r²SCAN+D3(BJ) gives C₁₂F₈N₄S₂ in C2/m a volume of 12.7 A^3/atom.
PBEsol predicts that MnGaAl₂ in I4/mmm has a volume of 13.8 A^3/atom.